Calculated properties

An O atom (in ClMoO2; bonded to Mo, and to Ir of the surface; one of 2 alike) of the adsorbed product of the step MoO2Cl2 → MoO2Cl* + Cl* on bare Ir(111) (coverage 0.98 per nm²) was studied in r2SCAN on r2SCAN+rVV10 geometries (remark: the product may have lower forms), where its Bader charge of O (ground state) equals -0.85 e, its Bader charge of O (with the core hole, counting its charge) equals -0.62 e and its adsorbate's gain of Bader electrons with the core hole (which overstates the charge transfer) equals 0.85.
The reaction MoH(C5H5)2* + H2 → MoH2(C5H5)* + CpH on amorphous SiO2 with 4.1 OH per nm², carrying the product of O-H* + MoCp2H2 → O-MoH(C5H5)2* + H2 (1.45 nm² cell, gas at 10 Pa) was studied in transition-state theory on rev-vdW-DF2//r2SCAN+rVV10 (remark: not checked against measurements; from a constrained structure, not a true saddle; one patch of a glass that a learned potential made; the precursor's own reaction is doubtful; the slab has a lower form; with estimated vibrations), where its log10 of the net rate per site in s⁻¹, ignoring competing reactions (150 °C) equals -18.0, its log10 of the net rate per site in s⁻¹, ignoring competing reactions (250 °C) equals -13.9, its log10 of the net rate per site in s⁻¹, ignoring competing reactions (350 °C) equals -11.1 and its log10 of the net rate per site in s⁻¹, ignoring competing reactions (450 °C) equals -9.1.